First-principles data

crystal & case & method & remark & initial-state Ga 1s binding-energy shift (relative to its element's mean in the defect-free film) [eV] & initial-state Ga 1s binding-energy shift (relative to the same atom without the defect) [eV] \\
\hline
amorphous InGaZnO4 (cooled at 270 K/ps) & Ga atom (bonded to 4 O; 3.24 Å from the defect) at interstitial H (charge -1; as H on metal; nearest metals In at 1.7 Å, Zn at 3.0 Å, Ga at 3.2 Å, Zn at 3.4 Å and Zn at 3.5 Å) & r2SCAN & not checked against measurements; a learned potential made the glass; usually not the lowest form at this charge; without the cell's charged background, about 0.2 eV higher per unit of positive charge; with the core hole its sign may differ & -0.14 & -0.03 \\